Calculated properties

Crystal  Symmetry  System  Theory  Remark  Result  measured
Ti2NbVO8  Cm  +1% biaxial strain in the (001) plane  DFT-PBEsol  -  net spin moment 0.17 μB per atom  -
Sn$_3$CdO$_4$  No. 99  -  rev-vdW-DF2  -  theoretical min. direct gap 1.216 eV  -
Sb2CoAlO6  Pmm2  -  r2SCAN+rVV10  -  largest on-site spin moment 2.935 μB  -
ordered Sn$_{0.125}$Ge$_{0.875}$Te  No. 8  -  DFT (LDA)  doubtful: it includes the strain energy of another functional's geometry  formation enthalpy -0.03 eV atom⁻¹  -
WSSe  No. 160  -  PBE+D3(BJ)  -  mass per unit volume 8.799 g/cc; average nearest-neighbour interatomic distance 2.452 Å; a 3.219 Å; unit-cell parameter c 18.61 Å; mean bond length between the W site and its 6 nearest neighbours 2.472 Å  -
WMoAgAl5  P4/mmm, tetragonal  +2.4% biaxial strain in the (100) plane  DFT (LDA)  -  DOS within ~0.2 eV of E$_F$ 0.218 states/eV per atom; ΔE vs. the undeformed cell 11.50 meV per atom; average of the two in-plane principal stresses (tension taken as positive) 4.942 GPa  -
SnP5  -  sheet  DFT (LDA)  -  theoretical band gap E$_g$ 0.00 eV  -
Al2PAs  R3m  -  DFT-PBE  -  elastic constant C$_{13}$ 37.35 GPa; elastic constant C$_{33}$ 149.4 GPa; elastic constant C$_{44}$ 38.17 GPa; ν$_{VRH}$ 0.257; estimated Vickers hardness (empirical correlation) 6.534 GPa; longitudinal wave speed c$_L$ in a polycrystal 6.647 km/s  -
monoclinic cobalt diantimonide  No. 14  -2.4% uniaxial strain along [100]  DFT (LDA)  -  DOS within ~0.4 eV of E$_F$ 0.268 states/eV per atom  -
FeCo  No. 227  -  MEAM (force field)  -  relative energy E$_{rel}$ (reference: R$\bar{3}$m ordering) -7.363 meV per atom  -
ordered TiSi$_{0.5}$Ge$_{0.5}$  No. 12  -  DFT-r2SCAN  -  lowest q = 0 optical phonon frequency ν$_{opt}$ (minus sign if imaginary) -26.23 cm-1  -
ordered In$_{0.5}$Al$_{0.5}$N  No. 123  -  DFT-PBEsol  -  bulk modulus B$_0$ 212 GPa  -
monoclinic WO3  P21/c  -  DFT-PBEsol  doubtful  electron effective mass 0.44 mₑ  electron mass 0.9 m_e (298 K, approximate value)
In$_3$P$_2$As  No. 156  -0.75% biaxial strain in the (0001) plane  PET-OMat-S+D3(BJ) (machine-learned potential)  -  lowest q = 0 optical phonon frequency ν$_{opt}$ (minus sign if imaginary) 39.01 cm-1  -
Mo$_2$CrVN$_4$  No. 164  -  DFT-PBE  doubtful  mean atomic volume 9.3 Å3/atom  -
Sc$_2$MnMg  No. 25  at 8 GPa  rSCAN  -  DOS within ~0.2 eV of E$_F$ 0.793 states/eV per atom; spin polarisation near the Fermi level -17.35 %; largest on-site spin moment 3.292 μB  -